Computed values

When S solute at the Σ11 (113)/[1-10] symmetrical tilt grain boundary of bcc Mo (substituting on the most compressed Mo site, one solute atom per 0.99 nm²) is calculated with r²SCAN (remark: this method missed its lab check), the segregation energy from a substitutional site in bulk Mo (negative if bound) is -2.57 eV.